compound, space group, case, theory, remark, result
N_O in a-InGaZnO4 (cooling rate 3 K/ps), -, "at an O site originally bonded to Ga at 1.85 Å, Zn at 1.96 Å, In at 2.16 Å, In at 2.38 Å", HISS, "a learned potential made the glass; not checked against measurements, and a related check on crystals missed; a single hole may be bound too weakly; one site in one model", (0/+) CTL below the CBM 1.15 eV; (-/0) CTL below the CBM 2.25 eV; (0/+) CTL above the VBM 2.35 eV; (-/0) CTL above the VBM 1.24 eV
the reaction Ru(PF3)2* → Ru(PF3)* + PF3* on Ru(0001), -, -, rev-vdW-DF2, this method missed its lab check; an earlier saddle may be higher, forward activation barrier from the adsorbed reactant 0.39 eV
α-cristobalite SiO2(101) with 4.9 single Si-OH groups per nm², -, "reaction O-Sn(NMe2)3* + O → O-Sn(NMe2)2(NMeCH2)* + OH (hydrogen abstraction by a radical; following O-H* + Sn(NMe2)4 → O-Sn(NMe2)3* + HNMe2; the grafted Sn is bonded to one O of the surface), 1.63 nm² cell", r²SCAN+rVV10, other bonds change too, zero-point vibrational energy (ZPVE) correction to the reaction energy between separated reactants and separated products -0.06 eV
WOCl4* + H* → WOCl3* + HCl* step on the (110) surface of W, -, -, harmonic transition-state theory on optB88-vdW//rev-vdW-DF2, "the same calculation in rev-vdW-DF2 missed its lab check on barriers; the barrier may be far too high, as the path may not begin at the reactant's lowest pose; only an estimate, as no saddle converged", "log10 k_fwd (s⁻¹ per site, unit coverages) at 200 °C -7.1; log10 k_fwd (s⁻¹ per site, unit coverages) at 300 °C -3.2; log10 k_fwd (s⁻¹ per site, unit coverages) at 400 °C -0.4; log10 of the reverse rate constant in s⁻¹ at 300 °C, per site at unit coverages 5.0"
rutile GeO2, P42/mnm, "interstitial C, in the growth that favours it most, with chemical potentials relative to the elements of 0 eV for C", r²SCAN with HSE06 band edges, a lower state may be missing; not checked against measurements, "formation energy (charge +3, Fermi level at VBM) -1.06 eV; formation energy (charge +2, Fermi level at VBM) 0.13 eV; formation energy (charge 0, Fermi level at VBM) 6.80 eV; energy of defect formation with the Fermi level at the gap centre 3.89 eV"
the gas-phase reaction Ir(acac)(chd) + NH3 → Ir(NH2)(chd) + Hacac, -, "acac: acetylacetonato, chd: 1,3-cyclohexadiene", PBE0-D3(BJ), not checked against measurements, enthalpy change of the reaction at 298 K 94.5 kJ/mol; reaction entropy at 298 K and 1 bar 51 J/(mol K)
intermediate in the aqueous cleavage of the Si-Si bond of SiH(SiH3)2-SiH3 (a cluster model of silicon) by HF with acetic acid, -, "3 further explicit waters, etchant at 1 mol/L, its parts already together, associative path; at this point: adduct", B3LYP-D4/C-PCM, -, d(Si–Si) for the bond to the leaving group 2.468 angstrom; Si–F bond distance (new bond) 1.943 angstrom; angle of the new bond relative to the bond to the leaving group 175 degrees
fourth transition state in the aqueous cleavage of the Ge-N bond of Ge(OH)3-NHGe(OH)3 (a cluster model of the oxidised surface of a nitride of Ge) by F⁻, -, "3 further explicit waters, etchant at 1 mol/L, associative path; at this point: Ge-N breaks", ωB97M-V/SMD//B3LYP-D4, -, Wiberg bond order (WBO) of the germanium–nitrogen bond to the leaving group 0.04; q_IAO(central Ge) 1.76 e; IAO charge on the leaving N -0.98 e
N in place of one Si atom 0.3 Å below the Si-terminated C49-TiSi2(021) surface, -, "axes a < c < b, N relaxes off the site", RPBE on rescaled rev-vdW-DF2 geometries, the same calculation in rev-vdW-DF2 missed its lab check on pure metals; the real surface would probably be partly covered by its own adatoms, "substitution energy of N for Si (N referenced to gas-phase NH3 minus 3/2 H2, Si to solid Si) 0.72 eV; energy of segregation from the corresponding site 5.1 Å deep to this site (negative if favorable) -2.43 eV"
gas-phase dissociative electron attachment e⁻ + ScCl2(OEt) → ScCl2⁻ + OEt, -, -, r²SCAN-D4//ωB97X-D3(BJ), not checked against measurements; a structure keeps a stray imaginary mode, thermochemical threshold at 0 K 3.53 eV
diamond-cubic Ge, Fd-3m, interstitial H, HSE06, -, "nearest-neighbour H–Ge distance, charge state +1 1.66 angstrom; nearest-neighbour H–Ge distance, charge state -1 1.68 angstrom"
gas-phase dissociative ionization e⁻ + MgH(NMe2) → MgH⁺ + NMe2 + 2 e⁻, -, -, B2GP-PLYP-D3(BJ)//ωB97X-D3(BJ), not checked against measurements, thermochemical threshold at 0 K 9.90 eV